{"formula": "amorphous form of InGaZnO4", "case": "Zn atom (bonded to 4 O; 3.76 Å from the defect) at interstitial H (charge -1; as a hydroxyl; nearest metals Zn at 2.3 Å, In at 2.4 Å, Zn at 2.4 Å, Zn at 2.5 Å and Zn at 2.8 Å)", "xc": "LAK on r²SCAN geometries", "remark": "such values missed their lab check; a learned potential made the glass; it may ionize in a larger cell; metals trap two of the electrons, and in HSE06 such forms are almost never as stable as charge +1; includes a lasting rearrangement of the glass; the sign means little, as η is near 1", "C_Q(⁶⁷Zn) [MHz]": 25.6}